{"compound": "ordered Sn0.5GeSi3.5C", "space_group": "Cm", "method": "DFT (r2SCAN)", "remark": "doubtful: it includes the strain energy of another functional's geometry", "energy of mixing from SnGe4Si7 and SnC4Si7 in the Cm structure [meV/atom]": 46.78}
{"compound": "SnGe3CSi7", "space_group": "Cm", "method": "DFT (r2SCAN)", "remark": "doubtful: it includes the strain energy of another functional's geometry", "energy of mixing from SnGe4Si7 and SnC4Si7 in the Cm structure [meV/atom]": 86.33}